- Dy$_6$Al$_2$O in Fm$\bar{3}$m, No. 225: MACE-MPA-0 (machine-learned potential) bulk elastic modulus 67 GPa
- Ba$_2$IrS$_6$ in Fm$\bar{3}$m, No. 225: HSE theoretical band gap E$_g$ 0.00 eV